Simulation summary

Calculations on a CaSr2Si2N2(1 1 -1) slab [P2_1/m] with DFT-r2SCAN yield a surface energy of 0.79 J/m².
With DFT-r2SCAN, we obtain for a Ni4TaP2(3 1 0) slab [P4_2/mnm] (NM calculation) a surface energy of 2.00 J/m².
With DFT-r2SCAN, we obtain for a GaFe3Ta2(10-12) slab [P6_3/mmc] a surface energy of 2.81 J/m².
With DFT-r2SCAN, we obtain for a Bi4Ba8H2O(1 0 1) slab [I4/mmm] a surface energy of 0.51 J/m².